Computed values

hybrid DFT (HSE06) run on Sn3Pb3S2Se4 (space group C2), (010) biaxial strain, ε = +0.5% finished: theoretical Eg = 0.35 eV
rVV10 run on PtP2O2 (space group R-3m), at 3 GPa finished: atomic volume = 15.3 Å^3/atom
OFR2 run on AlB2 (space group P6/mmm) finished: density of states within about 0.4 eV of the Fermi energy = 0.129 states/eV per atom
hybrid DFT (HSE06) run on La2CaAl (space group P4/mmm) finished: theoretical Eg = 0.00 eV
HISS+SOC run on Ra2ZrSnO6 (space group Fm-3m) finished: theoretical Eg = 6.77 eV
PBEsol+DMFT run on CoCu2Ag2 (space group P3m1), at 16 GPa finished: theoretical Eg = 0.00 eV
r2SCAN+rVV10 run on Sc2RhPt (space group P4/mmm) finished: density of states within about 0.2 eV of the Fermi energy = 0.476 states/eV per atom, Fermi velocity averaged over the Fermi surface = 6.064 10⁵ m/s
r2SCAN+D3(BJ)+SOC run on WTaRu6 (space group P-6m2) finished: atomic volume = 14.1 Å^3/atom
r2SCAN+rVV10 run on HfPt4Se9Te (space group P3m1) finished: ΔHf = -0.60 eV/atom
hybrid DFT (HSE06) run on Cs2SrCdBi2 (space group P-4m2) finished: theoretical Eg = 0.66 eV
PET-MAD-S 1.6 (machine-learned potential) run on Nb4Co3Ir (space group I4/mmm), -4.5% uniaxial deformation along [110] finished: strain energy per atom = 3.149 meV atom⁻¹, uniaxial tensile stress (negative in compression) = -1.360 GPa
hybrid DFT (HSE06) run on CdNiC2O6 (space group R-3), (0001) biaxial strain, ε = +1% (remark: without LO-TO splitting) finished: top zone-centre optical mode = 1453 1/cm